DFT results

r2SCAN gives Co substituting for Ru (site 2 of 4) in Ru7Ni3 (P-6m2) (4.76% Co) an a of 2.665 Å, a c-axis length of 20.66 Å, a ⟨d⟩ from the doped site to its 12 NNs of 2.631 Å and a relative change in volume per atom of -0.697 %.
r2SCAN predicts that MgFeSn2O6 (R3, rhombohedral) has an a of 5.295 Å and a c-axis length of 14.14 Å.
r2SCAN predicts that a (10-10) slab of Sc2Co3Al (thickness ≈ 9 Å, indices referred to the ordered cell) has a magnetic moment of 0.55 Bohr magnetons per atom.
PBEsol gives a substitutional arsenic impurity at the selenium site (AsSe) (next to 1 Cu and 1 Nb) in KCu2NbSe4 (Pm, monoclinic) (substituted fraction x = 1/16) a calculated largest energy gap near the Fermi level of 1.132 eV and a calculated highest occupied to lowest unoccupied eigenvalue gap of 0.000 eV.
HSE12s gives MnRh6Al5 (010) (Cmmm, orthorhombic) (d_slab = 12.6 Å) an average DOS within approximately ±0.2 eV of the Fermi level of 0.221 states/eV per atom, a degree of spin polarisation around EF of 5.35 % and a maximum spin magnetic moment on a single atom of 4.338 Bohr magnetons.
HISS gives a neutral Y vacancy in LiYS2 (I41/amd) (32-atom cell) (remark: doubtful) a net spin magnetic moment per cell of 3 Bohr magnetons.
HISS predicts that Ti4CO5 (C2/m, monoclinic) has an average DOS within approximately ±0.2 eV of the Fermi level of 0.156 states/eV per atom.
r2SCAN gives the neutral barium vacancy (VBa) (next to 5 Ag and 2 Cu) in Ba4Ag3Cu (Pmm2, orthorhombic) (32-atom cell, chemical potentials of the pure elements) an E_f of 1.63 eV.